First-principles data

Within r2SCAN+D3(BJ), Al₂MgSe₄ in I4̄2m is found to have an electron effective mass of 0.22 electron masses.
Al₉CuTi₂ in P3̄m1 was studied in HSE, where its bulk modulus equals 108 GPa.
Within GGA-PBEsol, SnOsNbLi in F4̄3m is found to have a hole mass (harmonic mean over directions) of 0.487 m_e, a shear modulus (Hill average) of 80.76 GPa, a Young's modulus (Hill average) of 211.0 GPa, an elastic constant C11 of 253.7 GPa and an elastic constant C12 of 145.2 GPa.
YAu2Ge2 in I4/mmm (at 9 GPa) was studied in r2SCAN+SOC, where its density of states within about 0.2 eV of the Fermi level equals 0.217 states/eV per atom.